With r2SCAN+SOC, we obtain for a neutral C vacancy (next to 4 Al) in Al4Ta2C5 [C2/m] (33-atom cell, from the pure elements) (remark: doubtful: it includes the strain energy of another functional's geometry) a formation energy of 1.6 eV.
With SCAN+rVV10, we obtain for the (10-10) surface of La3BiSe2 [P-3m1] (7.6 Å film) an electron affinity of 3.0 eV.